Within HSE06 ΔSCF on r²SCAN+rVV10 geometries, an O atom (in C12H10Co2O6; bonded to C, and to Hf of the surface; O-C 1.25 Å, O-surface Hf 2.14 Å) of reacted dicobalt hexacarbonyl tert-butylacetylene (rearranged) on bare monoclinic-phase HfO<sub>2</sub> (-111) substrate (coverage 0.76 per nm²) (remark: its lab check passed, but had no case like this; other products may be lower; less sure, as electrons probably drifted into a level that the hole pulls down) is found to have an O 1s core-level binding energy (CLBE, from the surface's pre-adsorption vacuum level, aligned to one measured peak) of 536.94 eV and an O 1s chemical shift referenced to the substrate's own O 1s line of 1.46 eV.